First-principles data

ZrSb2 (No. 129)
functional: r2SCAN+rVV10
share of sunlight that a flat surface absorbs: 46 %
plasmonic quality −ε1/ε2 at 633 nm: 0.00
reflectance at 633 nm: 59 %

RhLaSeO6 (No. 149)
functional: HSE06
calculated band gap: 3.54 eV